Relaxed structures from a DFT study of HBr adsorbed on diamond(111), with one H on each top C atom

They can include metastable forms and reference structures, such as a clean host or a free molecule. Learned potentials proposed many of the starting structures, and made any amorphous part.

A slab (BrC96H33), relaxed in r2SCAN+rVV10 with the first 48 atoms held:
130
Lattice="10.0616 0 0 -5.0308 8.7136 0 0 0 24" pbc="T T F"
H 1.258 0.726 5
H 3.773 0.726 5
H 6.288 0.726 5
H 8.804 0.726 5
H 0 2.905 5
H 2.515 2.905 5
H 5.031 2.905 5
H 7.546 2.905 5
H -1.258 5.083 5
H 1.258 5.083 5
H 3.773 5.083 5
H 6.288 5.083 5
H -2.515 7.261 5
H 0 7.261 5
H 2.515 7.261 5
H 5.031 7.261 5
C 1.258 0.726 6.101
C 3.773 0.726 6.101
C 6.288 0.726 6.101
C 8.804 0.726 6.101
C 0 2.905 6.101
C 2.515 2.905 6.101
C 5.031 2.905 6.101
C 7.546 2.905 6.101
C -1.258 5.083 6.101
C 1.258 5.083 6.101
C 3.773 5.083 6.101
C 6.288 5.083 6.101
C -2.515 7.261 6.101
C 0 7.261 6.101
C 2.515 7.261 6.101
C 5.031 7.261 6.101
C 0 0 6.615
C 2.515 0 6.615
C 5.031 0 6.615
C 7.546 0 6.615
C -1.258 2.178 6.615
C 1.258 2.178 6.615
C 3.773 2.178 6.615
C 6.288 2.178 6.615
C -2.515 4.357 6.615
C 0 4.357 6.615
C 2.515 4.357 6.615
C 5.031 4.357 6.615
C -3.773 6.535 6.615
C -1.258 6.535 6.615
C 1.258 6.535 6.615
C 3.773 6.535 6.615
C 0 0 8.156
C 2.515 0 8.155
C 5.031 0 8.155
C 7.546 0 8.155
C -1.258 2.178 8.155
C 1.258 2.178 8.155
C 3.773 2.178 8.155
C 6.288 2.178 8.155
C -2.516 4.357 8.155
C 0 4.357 8.155
C 2.515 4.357 8.155
C 5.031 4.357 8.155
C -3.773 6.535 8.155
C -1.258 6.535 8.155
C 1.258 6.535 8.155
C 3.773 6.535 8.155
C 0 1.452 8.668
C 2.515 1.452 8.668
C 5.031 1.452 8.668
C 7.546 1.452 8.668
C -1.258 3.63 8.668
C 1.258 3.631 8.668
C 3.773 3.631 8.668
C 6.288 3.631 8.668
C -2.516 5.809 8.668
C 0 5.809 8.667
C 2.515 5.809 8.668
C 5.031 5.809 8.668
C -3.773 7.987 8.668
C -1.258 7.988 8.667
C 1.258 7.987 8.667
C 3.773 7.987 8.668
C 0 1.452 10.216
C 2.515 1.452 10.216
C 5.031 1.453 10.215
C 7.546 1.452 10.216
C -1.258 3.63 10.215
C 1.258 3.63 10.215
C 3.773 3.631 10.215
C 6.288 3.631 10.215
C -2.516 5.809 10.215
C 0 5.808 10.215
C 2.516 5.809 10.215
C 5.031 5.809 10.216
C -3.773 7.988 10.216
C -1.259 7.988 10.215
C 1.259 7.988 10.215
C 3.773 7.988 10.216
C 1.258 0.726 10.703
C 3.773 0.727 10.703
C 6.288 0.727 10.703
C 8.804 0.726 10.703
C 0 2.905 10.703
C 2.515 2.905 10.703
C 5.031 2.905 10.703
C 7.546 2.905 10.703
C -1.259 5.082 10.701
C 1.258 5.082 10.701
C 3.773 5.083 10.703
C 6.288 5.083 10.703
C -2.515 7.261 10.702
C 0 7.262 10.695
C 2.515 7.261 10.702
C 5.031 7.261 10.703
H 1.257 0.727 11.807
H 3.773 0.726 11.807
H 6.289 0.726 11.807
H 8.804 0.727 11.807
H 0 2.907 11.807
H 2.514 2.906 11.807
H 5.031 2.905 11.807
H 7.547 2.906 11.807
H -1.263 5.077 11.805
H 1.263 5.078 11.805
H 3.772 5.083 11.807
H 6.289 5.083 11.807
H -2.515 7.261 11.807
H 0 7.274 11.803
H 2.515 7.261 11.807
H 5.03 7.261 11.807
H -0.022 6.339 13.488
Br 0.021 5.666 14.742

A slab (BrC96H33), relaxed in r2SCAN+rVV10 with the first 48 atoms held:
130
Lattice="10.0616 0 0 -5.0308 8.7136 0 0 0 24" pbc="T T F"
H 1.258 0.726 5
H 3.773 0.726 5
H 6.288 0.726 5
H 8.804 0.726 5
H 0 2.905 5
H 2.515 2.905 5
H 5.031 2.905 5
H 7.546 2.905 5
H -1.258 5.083 5
H 1.258 5.083 5
H 3.773 5.083 5
H 6.288 5.083 5
H -2.515 7.261 5
H 0 7.261 5
H 2.515 7.261 5
H 5.031 7.261 5
C 1.258 0.726 6.101
C 3.773 0.726 6.101
C 6.288 0.726 6.101
C 8.804 0.726 6.101
C 0 2.905 6.101
C 2.515 2.905 6.101
C 5.031 2.905 6.101
C 7.546 2.905 6.101
C -1.258 5.083 6.101
C 1.258 5.083 6.101
C 3.773 5.083 6.101
C 6.288 5.083 6.101
C -2.515 7.261 6.101
C 0 7.261 6.101
C 2.515 7.261 6.101
C 5.031 7.261 6.101
C 0 0 6.615
C 2.515 0 6.615
C 5.031 0 6.615
C 7.546 0 6.615
C -1.258 2.178 6.615
C 1.258 2.178 6.615
C 3.773 2.178 6.615
C 6.288 2.178 6.615
C -2.515 4.357 6.615
C 0 4.357 6.615
C 2.515 4.357 6.615
C 5.031 4.357 6.615
C -3.773 6.535 6.615
C -1.258 6.535 6.615
C 1.258 6.535 6.615
C 3.773 6.535 6.615
C 0 0 8.155
C 2.515 0 8.155
C 5.031 0 8.155
C 7.546 0 8.156
C -1.258 2.178 8.155
C 1.257 2.179 8.155
C 3.773 2.179 8.155
C 6.289 2.178 8.155
C -2.515 4.357 8.155
C 0 4.357 8.156
C 2.515 4.357 8.155
C 5.031 4.357 8.155
C -3.773 6.535 8.155
C -1.258 6.535 8.155
C 1.258 6.535 8.156
C 3.773 6.535 8.156
C 0 1.452 8.668
C 2.515 1.452 8.667
C 5.031 1.452 8.667
C 7.546 1.452 8.668
C -1.258 3.631 8.668
C 1.258 3.631 8.668
C 3.773 3.631 8.668
C 6.289 3.631 8.668
C -2.516 5.809 8.668
C 0 5.809 8.668
C 2.515 5.809 8.668
C 5.031 5.809 8.668
C -3.773 7.987 8.667
C -1.258 7.987 8.667
C 1.258 7.987 8.668
C 3.773 7.987 8.668
C -0.001 1.452 10.215
C 2.515 1.453 10.215
C 5.032 1.453 10.214
C 7.546 1.452 10.216
C -1.258 3.631 10.216
C 1.257 3.631 10.216
C 3.773 3.631 10.216
C 6.289 3.631 10.216
C -2.516 5.808 10.214
C 0 5.809 10.216
C 2.515 5.809 10.216
C 5.031 5.809 10.216
C -3.774 7.987 10.215
C -1.258 7.987 10.215
C 1.258 7.987 10.216
C 3.773 7.987 10.216
C 1.257 0.726 10.7
C 3.773 0.726 10.696
C 6.289 0.726 10.703
C 8.804 0.726 10.703
C 0 2.904 10.703
C 2.515 2.905 10.703
C 5.031 2.905 10.703
C 7.546 2.905 10.703
C -1.258 5.083 10.703
C 1.258 5.083 10.703
C 3.773 5.083 10.703
C 6.288 5.083 10.703
C -2.516 7.261 10.7
C 0 7.261 10.703
C 2.515 7.261 10.703
C 5.031 7.261 10.703
H 1.251 0.728 11.805
H 3.783 0.732 11.803
H 6.288 0.726 11.807
H 8.805 0.726 11.807
H 0 2.904 11.807
H 2.515 2.904 11.807
H 5.031 2.904 11.807
H 7.546 2.905 11.807
H -1.259 5.084 11.807
H 1.257 5.083 11.807
H 3.773 5.083 11.807
H 6.289 5.084 11.807
H -2.518 7.253 11.804
H -0.001 7.261 11.808
H 2.516 7.261 11.807
H 5.032 7.262 11.807
H 2.848 0.168 13.441
Br -2.569 8.529 14.767

A slab (BrC96H33), relaxed in r2SCAN+rVV10 with the first 48 atoms held:
130
Lattice="10.0616 0 0 -5.0308 8.7136 0 0 0 24" pbc="T T F"
H 1.258 0.726 5
H 3.773 0.726 5
H 6.288 0.726 5
H 8.804 0.726 5
H 0 2.905 5
H 2.515 2.905 5
H 5.031 2.905 5
H 7.546 2.905 5
H -1.258 5.083 5
H 1.258 5.083 5
H 3.773 5.083 5
H 6.288 5.083 5
H -2.515 7.261 5
H 0 7.261 5
H 2.515 7.261 5
H 5.031 7.261 5
C 1.258 0.726 6.101
C 3.773 0.726 6.101
C 6.288 0.726 6.101
C 8.804 0.726 6.101
C 0 2.905 6.101
C 2.515 2.905 6.101
C 5.031 2.905 6.101
C 7.546 2.905 6.101
C -1.258 5.083 6.101
C 1.258 5.083 6.101
C 3.773 5.083 6.101
C 6.288 5.083 6.101
C -2.515 7.261 6.101
C 0 7.261 6.101
C 2.515 7.261 6.101
C 5.031 7.261 6.101
C 0 0 6.615
C 2.515 0 6.615
C 5.031 0 6.615
C 7.546 0 6.615
C -1.258 2.178 6.615
C 1.258 2.178 6.615
C 3.773 2.178 6.615
C 6.288 2.178 6.615
C -2.515 4.357 6.615
C 0 4.357 6.615
C 2.515 4.357 6.615
C 5.031 4.357 6.615
C -3.773 6.535 6.615
C -1.258 6.535 6.615
C 1.258 6.535 6.615
C 3.773 6.535 6.615
C 0 0 8.155
C 2.515 0 8.155
C 5.031 0 8.156
C 7.546 0 8.155
C -1.258 2.179 8.155
C 1.258 2.178 8.155
C 3.773 2.178 8.156
C 6.288 2.178 8.155
C -2.515 4.357 8.156
C 0 4.357 8.156
C 2.515 4.357 8.156
C 5.031 4.357 8.155
C -3.773 6.535 8.155
C -1.258 6.535 8.156
C 1.258 6.535 8.155
C 3.773 6.535 8.155
C 0 1.452 8.667
C 2.515 1.452 8.668
C 5.031 1.452 8.668
C 7.546 1.452 8.667
C -1.258 3.631 8.668
C 1.258 3.631 8.668
C 3.773 3.631 8.668
C 6.288 3.631 8.668
C -2.515 5.809 8.668
C 0 5.809 8.668
C 2.515 5.809 8.668
C 5.031 5.809 8.668
C -3.773 7.987 8.668
C -1.258 7.987 8.668
C 1.257 7.987 8.668
C 3.773 7.987 8.667
C 0.001 1.453 10.215
C 2.515 1.452 10.216
C 5.03 1.452 10.216
C 7.545 1.453 10.215
C -1.258 3.631 10.216
C 1.258 3.631 10.216
C 3.773 3.631 10.216
C 6.288 3.631 10.216
C -2.516 5.809 10.216
C 0 5.809 10.216
C 2.515 5.808 10.215
C 5.031 5.809 10.214
C -3.773 7.987 10.215
C -1.258 7.987 10.216
C 1.257 7.987 10.215
C 3.773 7.987 10.215
C 1.258 0.726 10.703
C 3.773 0.726 10.704
C 6.289 0.726 10.702
C 8.804 0.727 10.697
C 0 2.905 10.703
C 2.515 2.905 10.704
C 5.031 2.905 10.704
C 7.546 2.905 10.703
C -1.258 5.083 10.703
C 1.258 5.083 10.703
C 3.773 5.083 10.703
C 6.288 5.083 10.703
C -2.516 7.261 10.703
C 0 7.261 10.703
C 2.515 7.261 10.699
C 5.032 7.261 10.701
H 1.257 0.725 11.807
H 3.772 0.726 11.807
H 6.289 0.726 11.807
H 8.806 0.738 11.804
H 0 2.904 11.807
H 2.515 2.905 11.807
H 5.031 2.905 11.807
H 7.546 2.905 11.807
H -1.258 5.083 11.807
H 1.258 5.083 11.807
H 3.774 5.085 11.807
H 6.287 5.084 11.807
H -2.517 7.262 11.807
H 0 7.261 11.807
H 2.508 7.254 11.805
H 5.038 7.256 11.805
H 3.61 8.216 13.458
Br 4.026 7.824 14.762

A slab (BrC96H33), relaxed in r2SCAN+rVV10 with the first 48 atoms held:
130
Lattice="10.0616 0 0 -5.0308 8.7136 0 0 0 24" pbc="T T F"
H 1.258 0.726 5
H 3.773 0.726 5
H 6.288 0.726 5
H 8.804 0.726 5
H 0 2.905 5
H 2.515 2.905 5
H 5.031 2.905 5
H 7.546 2.905 5
H -1.258 5.083 5
H 1.258 5.083 5
H 3.773 5.083 5
H 6.288 5.083 5
H -2.515 7.261 5
H 0 7.261 5
H 2.515 7.261 5
H 5.031 7.261 5
C 1.258 0.726 6.101
C 3.773 0.726 6.101
C 6.288 0.726 6.101
C 8.804 0.726 6.101
C 0 2.905 6.101
C 2.515 2.905 6.101
C 5.031 2.905 6.101
C 7.546 2.905 6.101
C -1.258 5.083 6.101
C 1.258 5.083 6.101
C 3.773 5.083 6.101
C 6.288 5.083 6.101
C -2.515 7.261 6.101
C 0 7.261 6.101
C 2.515 7.261 6.101
C 5.031 7.261 6.101
C 0 0 6.615
C 2.515 0 6.615
C 5.031 0 6.615
C 7.546 0 6.615
C -1.258 2.178 6.615
C 1.258 2.178 6.615
C 3.773 2.178 6.615
C 6.288 2.178 6.615
C -2.515 4.357 6.615
C 0 4.357 6.615
C 2.515 4.357 6.615
C 5.031 4.357 6.615
C -3.773 6.535 6.615
C -1.258 6.535 6.615
C 1.258 6.535 6.615
C 3.773 6.535 6.615
C 0 0 8.155
C 2.515 0 8.155
C 5.031 0 8.155
C 7.546 0 8.155
C -1.258 2.178 8.155
C 1.258 2.178 8.155
C 3.773 2.178 8.155
C 6.288 2.178 8.155
C -2.515 4.357 8.155
C 0 4.357 8.155
C 2.515 4.357 8.155
C 5.031 4.357 8.155
C -3.773 6.535 8.155
C -1.258 6.535 8.156
C 1.258 6.535 8.155
C 3.773 6.535 8.155
C 0 1.452 8.668
C 2.515 1.452 8.668
C 5.031 1.452 8.668
C 7.546 1.452 8.668
C -1.258 3.631 8.668
C 1.258 3.631 8.668
C 3.773 3.63 8.667
C 6.288 3.631 8.668
C -2.516 5.809 8.668
C 0 5.809 8.668
C 2.515 5.809 8.667
C 5.031 5.809 8.667
C -3.773 7.987 8.668
C -1.258 7.987 8.668
C 1.257 7.987 8.667
C 3.773 7.987 8.667
C 0 1.452 10.216
C 2.515 1.452 10.216
C 5.031 1.452 10.216
C 7.546 1.452 10.216
C -1.258 3.631 10.216
C 1.258 3.631 10.216
C 3.773 3.63 10.214
C 6.288 3.631 10.216
C -2.516 5.809 10.216
C 0 5.809 10.216
C 2.515 5.809 10.215
C 5.031 5.809 10.215
C -3.773 7.987 10.215
C -1.258 7.987 10.216
C 1.257 7.987 10.214
C 3.773 7.987 10.215
C 1.258 0.726 10.703
C 3.773 0.726 10.703
C 6.288 0.726 10.703
C 8.804 0.726 10.703
C 0 2.904 10.703
C 2.515 2.905 10.703
C 5.031 2.905 10.702
C 7.546 2.904 10.703
C -1.258 5.083 10.703
C 1.258 5.083 10.703
C 3.773 5.083 10.7
C 6.288 5.083 10.703
C -2.516 7.261 10.703
C 0 7.261 10.703
C 2.515 7.261 10.7
C 5.031 7.261 10.701
H 1.257 0.725 11.807
H 3.773 0.726 11.807
H 6.289 0.725 11.807
H 8.804 0.725 11.807
H 0 2.905 11.807
H 2.516 2.906 11.807
H 5.03 2.905 11.807
H 7.546 2.904 11.807
H -1.258 5.083 11.807
H 1.259 5.083 11.807
H 3.774 5.078 11.804
H 6.287 5.083 11.807
H -2.516 7.261 11.807
H 0.001 7.261 11.807
H 2.512 7.264 11.805
H 5.033 7.263 11.806
Br 3.647 6.433 14.443
H 3.646 6.418 15.865
